{"compound": "BaAs4O6Te", "space_group": "P6/mmm", "method": "HSE06", "calculated minimum direct band gap [eV]": 2.17}
{"compound": "Li2BaCaH6", "space_group": "Fm-3m", "method": "r²SCAN", "ΔEf [eV per atom]": -0.57}
{"compound": "ScGa2", "space_group": "P6/mmm", "method": "r²SCAN", "total magnetic moment per atom [μ_B/atom]": 0.00}
{"compound": "defect chalcopyrite magnesium gallium selenide", "method": "r2SCAN+rVV10", "total magnetic moment per atom [μ_B/atom]": 0.00}